DFT results

compound, symmetry, functional, wavenumber of the lowest-lying optical phonon at the Brillouin zone centre (negative if imaginary) [1/cm]
ordered GeS0.25Te0.75, "R-3m, no. 166", LDA, -115.7
Ag4IClBr2, "I-4, no. 82", PET-OMat-S (machine-learned potential), 25.65